Calculated properties

When unstrained GeSe2 (P21/c) is measured, the band gap is 2.5 eV (crystalline). GeSe2 [#21] (at the lattice parameters of SiSe2) was studied in HSE06+D3(BJ) (remark: doubtful), where its theoretical smallest direct gap equals 1.058 eV.